First-principles data

Task: estimate the revTPSS result for interstitial Fe in Nb5N6 [P63/mcm].
Answer: binding energy of an extra iron atom to the host lattice -1.54 eV, volume occupied by a single inserted Fe atom 3.9 Å³ and Δμ$_{tot}$ of the cell upon incorporation of a single Fe atom 3.18 Bohr magnetons

Q: What does r2SCAN give for the Fe$_{\mathrm{i}}$ defect in Nb$_{4}$O$_{5}$ [P4$_{2}$/nmc, tetragonal] (remark: may include the filling of a band)?
A: The binding energy of an extra iron atom to the host lattice is -3.70 eV.

Q: What does LDA give for the Fe$_{\mathrm{i}}$ defect in Ta$_{5}$Al$_{3}$C [P6$_{3}$/mcm, hexagonal]?
A: The binding energy of an extra iron atom to the host lattice is -2.50 eV, the volume occupied by a single inserted Fe atom is 13.4 Å³ and the Δμ$_{tot}$ of the cell upon incorporation of a single Fe atom is 0.00 Bohr magnetons.

Task: estimate the r2SCAN result for the Fe$_{\mathrm{i}}$ defect in Hf$_{5}$N$_{2}$ [C2/c, monoclinic].
Answer: binding energy of an extra iron atom to the host lattice -1.98 eV, volume occupied by a single inserted Fe atom 12.3 Å³ and Δμ$_{tot}$ of the cell upon incorporation of a single Fe atom 1.56 Bohr magnetons

Q: What does r2SCAN give for the Fe$_{\mathrm{i}}$ defect in PtSi$_{64}$ [R-3m, rhombohedral]?
A: The binding energy of an extra iron atom to the host lattice is -1.23 eV, the volume occupied by a single inserted Fe atom is -0.4 Å³ and the Δμ$_{tot}$ of the cell upon incorporation of a single Fe atom is 2 Bohr magnetons.

Task: estimate the r2SCAN result for interstitial Fe in InAlO2 [R-3m] (remark: may include the filling of a band).
Answer: binding energy of an extra iron atom to the host lattice -2.78 eV

Q: What does r2SCAN+U give for the Fe$_{\mathrm{i}}$ defect in Ba$_{2}$NiUO$_{6}$ [Fm-3m, cubic]?
A: The binding energy of an extra iron atom to the host lattice is -2.55 eV, the volume occupied by a single inserted Fe atom is 24.3 Å³ and the Δμ$_{tot}$ of the cell upon incorporation of a single Fe atom is -2 Bohr magnetons.

Q: What does r2SCAN give for the Fe$_{\mathrm{i}}$ defect in tricopper silicide [P6$_{3}$/mmc, hexagonal] (remark: with the framework broken)?
A: The binding energy of an extra iron atom to the host lattice is -3.01 eV.

Q: What does r2SCAN give for the Fe$_{\mathrm{i}}$ defect in TaRh$_{4}$Zn$_{3}$ [P4/mmm, tetragonal]?
A: The binding energy of an extra iron atom to the host lattice is -4.80 eV, the volume occupied by a single inserted Fe atom is 20.9 Å³ and the Δμ$_{tot}$ of the cell upon incorporation of a single Fe atom is 3.56 Bohr magnetons.

Q: What does r2SCAN give for the Fe$_{\mathrm{i}}$ defect in Ba$_{4}$(CN$_{2}$)N$_{2}$ [Pnma, orthorhombic] (remark: may include the filling of a band)?
A: The binding energy of an extra iron atom to the host lattice is -1.77 eV.

Q: What does r2SCAN+U give for interstitial Fe in Sr11LaFe6Mo6O36 [P1]?
A: The binding energy of an extra iron atom to the host lattice is -3.32 eV, the volume occupied by a single inserted Fe atom is 20.1 Å³ and the Δμ$_{tot}$ of the cell upon incorporation of a single Fe atom is 2 Bohr magnetons.

Task: estimate the r2SCAN+rVV10 result for the Fe$_{\mathrm{i}}$ defect in Cd$_{2}$ZnSe$_{2}$S [Cmc2$_{1}$, orthorhombic] (remark: may include the filling of a band).
Answer: binding energy of an extra iron atom to the host lattice -3.03 eV